DFT results

[vdW-DF2] Zr2SnS2Se4 [P3m1]: orientationally averaged effective hole mass (harmonic average) = 0.282 m_e
[DFT (PBEsol)] francium potassium scandium chloride Fr2KScCl6 [Fm-3m] (remark: doubtful): orientationally averaged effective hole mass (harmonic average) = 2.329 m_e
[r2SCAN meta-GGA] indium gallium sulfide InGaS3 [P61], -4.5% uniaxial strain along [0001]: orientationally averaged effective hole mass (harmonic average) = 1.588 m_e, E(ε) − E(0) = 9.141 meV per atom, uniaxial tensile stress (negative in compression) = -2.693 GPa
[DFT-LDA] C4H5N3Te [P-1]: orientationally averaged effective hole mass (harmonic average) = 2.560 m_e
[HSE06 hybrid DFT] zinc manganese tin oxide ZnMn2SnO6 [R3], spins ferromagnetic: orientationally averaged effective hole mass (harmonic average) = 0.764 m_e, largest local spin magnetic moment μ_spin = 4.438 μB
[PBEsol+U] ordered Mg1.5Zn0.5PbS2Se [P1]: orientationally averaged effective hole mass (harmonic average) = 1.078 m_e
[OFR2] lithium zirconium sulfide Li4ZrS4 [I-42m]: orientationally averaged effective hole mass (harmonic average) = 1.588 m_e
[DFT (PBEsol)] CsYbO2 [R-3m] (remark: 4f levels left out): orientationally averaged effective hole mass (harmonic average) = 0.988 m_e
[r2SCAN meta-GGA] MgWN2 [P63/mmc], +1% biaxial strain in the (0001) plane: orientationally averaged effective hole mass (harmonic average) = 0.362 m_e, E(ε) − E(0) = 4.311 meV per atom, mean biaxial stress (tension positive) = 7.375 GPa
[revTPSS] cesium lithium zirconium fluoride CsLiZrF6 [P312]: orientationally averaged effective hole mass (harmonic average) = 2.680 m_e
[r2SCAN meta-GGA] ordered ZnSe0.8Te0.2 [P3m1]: orientationally averaged effective hole mass (harmonic average) = 0.333 m_e
[r2SCAN+D3(BJ)-ATM] double perovskite LiLa2TaO6, at 3 GPa (remark: doubtful): orientationally averaged effective hole mass (harmonic average) = 1.470 m_e
[DFT (PBEsol)] zinc nitride ZnN6 [C2], -1% biaxial strain in the (001) plane: orientationally averaged effective hole mass (harmonic average) = 1.700 m_e, E(ε) − E(0) = 0.658 meV per atom, mean biaxial stress (tension positive) = -0.481 GPa
[DFT (PBEsol)] KAg2AsCl6 [R3], on the lattice of KAg2SbCl6 (remark: doubtful): orientationally averaged effective hole mass (harmonic average) = 2.329 m_e
[r2SCAN meta-GGA] ordered MgSi0.25Ge0.75P0.5As1.5 [P1], +1.5% uniaxial strain along [001]: orientationally averaged effective hole mass (harmonic average) = 0.246 m_e, E(ε) − E(0) = 1.199 meV per atom, uniaxial tensile stress (negative in compression) = 1.097 GPa
[revTPSS] ferroelectric orthorhombic zirconium dioxide: orientationally averaged effective hole mass (harmonic average) = 1.927 m_e
[r2SCAN meta-GGA] magnesium aluminum tin oxide MgAl2SnO6 [P-3m1]: orientationally averaged effective hole mass (harmonic average) = 1.343 m_e
[DFT (PBEsol)] lanthanum scandate (LaScO3) [P2/c] (remark: doubtful): orientationally averaged effective hole mass (harmonic average) = 2.256 m_e
[rVV10] C6H6O4 [P21], at 4 GPa: orientationally averaged effective hole mass (harmonic average) = 2.437 m_e
[r2SCAN+D3(BJ)-ATM] Zr4N2O5 [I4cm]: orientationally averaged effective hole mass (harmonic average) = 1.701 m_e
[LAK] ordered Cd2Sn0.5Si0.5O4 [P2/m], at 1.5 GPa: orientationally averaged effective hole mass (harmonic average) = 5.798 m_e
[rVV10] krypton (Kr) [Fm-3m] (remark: doubtful): orientationally averaged effective hole mass (harmonic average) = 1.605 m_e
[r2SCAN meta-GGA] half-Heusler TiNiGe [F-43m], +0.8% uniaxial strain along [111]: orientationally averaged effective hole mass (harmonic average) = 0.801 m_e, E(ε) − E(0) = 0.746 meV per atom, uniaxial tensile stress (negative in compression) = 2.017 GPa
[rSCAN] LiIn2Se3I [Cm] (remark: doubtful): orientationally averaged effective hole mass (harmonic average) = 0.605 m_e
[rev-vdW-DF2] antimony(III) oxide (Sb2O3) [P21/m] (remark: doubtful): orientationally averaged effective hole mass (harmonic average) = 1.336 m_e
[r2SCAN+D3(BJ)] C24H28N2O4 [C2/c] (remark: doubtful): orientationally averaged effective hole mass (harmonic average) = 4.149 m_e
[TASK] ordered In0.5Ga0.25Al0.25S [I-4]: orientationally averaged effective hole mass (harmonic average) = 0.614 m_e
[TASK] trisilver phosphide (Ag3P) [Pm-3m]: orientationally averaged effective hole mass (harmonic average) = 0.599 m_e
[optB88-vdW] InB2N3 [P63/m], at 3 GPa: orientationally averaged effective hole mass (harmonic average) = 1.579 m_e
[r2SCAN+D3(BJ)] scandium oxychloride (ScOCl) [C2/m] (remark: doubtful): orientationally averaged effective hole mass (harmonic average) = 1.510 m_e
[r2SCAN meta-GGA] Tl3SeO4F [I4/mcm], +2.4% uniaxial strain along [001], other dimensions held: orientationally averaged effective hole mass (harmonic average) = 0.881 m_e, E(ε) − E(0) = 1.143 meV per atom, uniaxial tensile stress (negative in compression) = 1.182 GPa
[MS0] Li-Nb-Os-Sn compound LiNbOsSn [F-43m]: orientationally averaged effective hole mass (harmonic average) = 0.467 m_e